{"compound": "RbTl₂Bi", "space_group": "Fm3̄m, no. 225", "method": "PW91", "lowest q = 0 optical phonon frequency ν_opt (minus sign if imaginary) [cm^-1]": 51.01}
{"compound": "bcc Fe", "space_group": "Im-3m", "system": "+1.5% biaxial strain in the (111) plane", "method": "MEAM (force field)", "ΔE vs. the undeformed cell [meV/atom]": 5.971, "mean in-plane stress σ∥ (positive = tensile) [GPa]": 5.286}
{"compound": "In4NAs3", "space_group": "R3m", "system": "-2.4% biaxial strain in the (10-10) plane", "method": "DFT (LDA)", "density of states within about 0.2 eV of the Fermi energy [states/eV per atom]": 0.085, "ΔE vs. the undeformed cell [meV/atom]": 9.490, "mean in-plane stress σ∥ (positive = tensile) [GPa]": -2.651}
{"compound": "Fe₃Co₄PtPd₄", "space_group": "Pmm2, no. 25", "system": "under biaxial strain of -1.5% in the (010) plane", "method": "EAM (force field)", "ΔE vs. the undeformed cell [meV/atom]": 3.253, "mean in-plane stress σ∥ (positive = tensile) [GPa]": -2.780}
{"compound": "ordered Mo₀.₅W₀.₅N", "space_group": "Pmm2, no. 25", "method": "PET-OMat-S (machine-learned potential)", "lowest q = 0 optical phonon frequency ν_opt (minus sign if imaginary) [cm^-1]": 123.1}
{"compound": "Bi₂Se₂Te", "system": "two-dimensional structure, in-plane strain: +0.75%, biaxial", "method": "HSE06@PBE", "calculated energy gap [eV]": 1.5}
{"compound": "TaN", "space_group": "P63/mmc", "system": "-3% biaxial strain in the (0001) plane", "method": "r²SCAN+rVV10", "density of states within about 0.2 eV of the Fermi energy [states/eV per atom]": 0.185, "average band velocity magnitude at EF [10⁵ m/s]": 5.998, "ΔE vs. the undeformed cell [meV/atom]": 52.38, "mean in-plane stress σ∥ (positive = tensile) [GPa]": -27.45}
{"compound": "NbCo", "space_group": "Pm3̄m, no. 221", "method": "DFT-PBEsol", "average band velocity magnitude at EF [10⁵ m/s]": 3.036, "spin polarization around the Fermi energy [%]": 8.95, "maximum atom-resolved spin moment [μB]": 1.437}
{"compound": "InGaNAs", "space_group": "R3m", "method": "DFT-PBE", "density of states within about 0.2 eV of the Fermi energy [states/eV per atom]": 0.101}
{"compound": "LuMnSi", "space_group": "Pnma, no. 62", "method": "DFT-PBE", "calculated Eg sampled on the k-grid (possibly larger than the full-zone gap, set to 0 when less than 0.1 eV) [eV]": 0.00}
{"compound": "BiRuO₃", "space_group": "Pm3̄m, no. 221", "method": "DFT-PBE", "density of states within about 0.2 eV of the Fermi energy [states/eV per atom]": 0.706, "spin polarization around the Fermi energy [%]": -48.15, "maximum atom-resolved spin moment [μB]": 0.691}
{"compound": "RbLiTa2O6", "space_group": "R32", "method": "MACE-MPA-0+D3(BJ) (machine-learned potential)", "cell volume per atom [A^3/atom]": 12}
{"compound": "copper(II) stannate (CuSnO₃)", "space_group": "R3̄, no. 148", "method": "DFT-PBE", "remark": "not the ground state", "volumetric mass density [g/cm3]": 6.513, "average nearest-neighbor distance [Å]": 2.071, "cell length a [Å]": 5.359, "lattice constant c [Å]": 14.16, "mean bond length between the Cu site and its 6 nearest neighbours [Å]": 2.152}
{"compound": "cubic aluminum antimonide", "system": "under biaxial strain of +4.5% in the (111) plane", "method": "DFT (r2SCAN)", "ΔE vs. the undeformed cell [meV/atom]": 41.36, "mean in-plane stress σ∥ (positive = tensile) [GPa]": 4.803}
{"compound": "WReO₆", "space_group": "Pmma, no. 51", "method": "DFT-PBEsol", "cell volume per atom [A^3/atom]": 13}
{"compound": "MgMnTi₄O₈", "space_group": "F4̄3m, no. 216", "method": "MACE-MPA-0 (machine-learned potential)", "remark": "without LO-TO splitting", "highest-frequency Γ mode without LO–TO splitting [cm^-1]": 606}
{"compound": "titanium orthosilicate (TiSiO₄)", "space_group": "P2₁, no. 4", "method": "SevenNet-0 (machine-learned potential)", "cell volume per atom [A^3/atom]": 21}
{"compound": "FeCoB₂", "space_group": "Pmc2₁, no. 26", "system": "under biaxial strain of -3.6% in the (001) plane", "method": "PET-OMat-S (machine-learned potential)", "ΔE vs. the undeformed cell [meV/atom]": 31.27, "mean in-plane stress σ∥ (positive = tensile) [GPa]": -18.22}
{"compound": "TaWSe4", "space_group": "P-6m2", "system": "+1% biaxial strain in the (0001) plane", "method": "rev-vdW-DF2", "out-of-plane strain ε⊥ for the (0001) orientation [%]": -0.373}
{"compound": "Ti₂CSe₂", "space_group": "I4/mmm, no. 139", "system": "pressure: 6 GPa", "method": "PBE+D3(BJ)", "cell volume per atom [A^3/atom]": 16}
{"compound": "TaCrMoC₃", "space_group": "P3m1, no. 156", "system": "under biaxial strain of -2% in the (0001) plane", "method": "DFT-PBEsol", "calculated energy gap [eV]": 0.0}
{"compound": "MgZn3O4", "space_group": "P3m1", "system": "-2.4% biaxial strain in the (11-20) plane", "method": "optB88-vdW", "ΔE vs. the undeformed cell [meV/atom]": 6.699, "mean in-plane stress σ∥ (positive = tensile) [GPa]": -3.501}
{"compound": "Zr₆Al₂CO", "space_group": "C2/m, no. 12", "system": "under biaxial strain of +2.4% in the (001) plane", "method": "DFT-PBEsol", "density of states within about 0.2 eV of the Fermi energy [states/eV per atom]": 0.647, "ΔE vs. the undeformed cell [meV/atom]": 15.34, "mean in-plane stress σ∥ (positive = tensile) [GPa]": 5.760}
{"compound": "GeAs₂S₂Te₂", "space_group": "Imm2, no. 44", "method": "SevenNet-l3i5 (machine-learned potential)", "cell volume per atom [A^3/atom]": 28}